At the PBEsol level, Co$_4$NiRuTi$_4$ (P4/mmm) (+1.5% biaxial strain in the (001) plane) shows an electronic DOS in a window of about ±0.2 eV centered on the Fermi energy of 0.955 states/eV per atom, an energy difference ΔE with respect to the unstrained lattice of 6.262 meV/atom and an average in-plane stress (σ$_{xx}$ + σ$_{yy}$)/2 (tensile > 0) of 5.905 GPa.
According to optB88-vdW, O1-NiO$_2$ (P-3m1) (+0.8% uniaxial strain along [1-100]) (remark: doubtful: it relaxed to a cell whose proportions differ from the given one's by over 8%) has a directional harmonic mean hole mass ⟨1/m$_h$*⟩⁻¹ of 3.313 m₀, an energy difference ΔE with respect to the unstrained lattice of 0.599 meV/atom and a uniaxial stress (tension positive) of 2.462 GPa.
At the PBEsol level, Co$_3$CrV$_4$ (P4/mmm) (-1% biaxial strain in the (001) plane) shows a lattice parameter a of 2.838 Å, a unit-cell parameter c of 11.50 Å, a ρ$_{calc}$ of 7.757 g/cm^3, an average nearest-neighbour interatomic distance of 2.462 Å, a shortest V nearest-neighbour distance of 2.445 Å and a distance from V to its farthest first-shell neighbor of 2.912 Å.
According to PBEsol, Hf$_5$Pd$_3$ (P4/mmm) has an E$_f$ of -0.54 eV per atom.
At the r²SCAN level, BeCdSe$_3$TeZn$_2$ (Pm) shows an E$_f$ of -0.70 eV per atom.
At the PBEsol+SOC level, Cl$_6$InNa$_3$ (R3) shows a m$_e$* of 0.62 m₀.
At the HSE06 level, Cu$_2$GeTe$_3$ (Cm) (Cm order) (remark: doubtful: it includes the strain energy of another functional's geometry) shows a ΔE vs. Imm2 order of 70.10 meV/atom.
At the rev-vdW-DF2 level, Br$_2$PdS$_6$ (P-1) shows a mean atomic volume of 23.4 Å^3/atom.
According to rev-vdW-DF2, MoPt$_2$S$_{12}$WZr$_2$ (C2) has a mean bond length between the Zr site and its 6 nearest neighbours of 2.572 Å.
At the HSE06+D3 level, B$_2$F$_3$I$_3$ (P-6) (at 1 GPa) shows a mean atomic volume of 27.0 Å^3/atom.
At the rev-vdW-DF2 level, H$_2$O$_3$V (C2/c) (no spin) shows a mean atomic volume of 8.0 Å^3/atom.
At the rSCAN level, BaHLuTe$_2$ (P4/mmm) shows a computed minimum direct band gap of 1.181 eV.